Computed values

formula  symmetry  system  theory  result
YFe2Si2  I4/mmm, #139  -  r²SCAN+rVV10  adhesion energy per unit area on MgO(001) at the r²SCAN+rVV10 level 0.77 J/m2
Cd2Sn2Sb3N  C2, #5  -  r²SCAN+rVV10  adhesion energy per unit area on MgO(001) at the r²SCAN+rVV10 level 0.31 J/m2
A15 Nb3Te  -  partner: MgO(001), face: (1 1 0)  r²SCAN+rVV10  adhesion energy per unit area on MgO(001) at the r²SCAN+rVV10 level 1.56 J/m2; Wad/W_coh with MgO(001) (r²SCAN+rVV10) 0.40
Y2Zn5Si  Cmcm, #63  -  r²SCAN+rVV10  adhesion energy per unit area on MgO(001) at the r²SCAN+rVV10 level 0.77 J/m2; Wad/W_coh with MgO(001) (r²SCAN+rVV10) 0.24
Li2NiSn2  I41/amd  -  r²SCAN+rVV10  adhesion energy per unit area on MgO(001) at the r²SCAN+rVV10 level 0.76 J/m2
TaNb  Cmmm, #65  partner: MgO(001), face: (1 1 0)  r²SCAN+rVV10  adhesion energy per unit area on MgO(001) at the r²SCAN+rVV10 level 1.80 J/m2; Wad/W_coh with MgO(001) (r²SCAN+rVV10) 0.30
Hf5BN4  I4/m  -  r²SCAN+rVV10  adhesion energy per unit area on MgO(001) at the r²SCAN+rVV10 level 0.67 J/m2; interface energy γ_int on MgO(001) from r²SCAN+rVV10 2.61 J/m2; Wad/W_coh with MgO(001) (r²SCAN+rVV10) 0.17
Zr5Sn3C  P6_3/mcm, #193  -  r²SCAN+rVV10  adhesion energy per unit area on MgO(001) at the r²SCAN+rVV10 level 0.90 J/m2
SbTe2  P-3m1  -  r²SCAN+rVV10  adhesion energy per unit area on MgO(001) at the r²SCAN+rVV10 level 0.28 J/m2; interface energy γ_int on MgO(001) from r²SCAN+rVV10 1.18 J/m2
La3Ga4  Immm, #71  -  r²SCAN+rVV10  adhesion energy per unit area on MgO(001) at the r²SCAN+rVV10 level 0.54 J/m2